First-principles data

Calculations on manganese on the Al sublattice at the Σ5 (210)[001] symmetric tilt grain boundary in L1₂-ordered Al<sub>3</sub>Sc (0.89 solute atoms per nm²) with PBEsol (remark: not checked against measurements) yield an energy of segregation from the same kind of site in bulk Al<sub>3</sub>Sc to the most stable site (negative if bound) of -0.69 eV.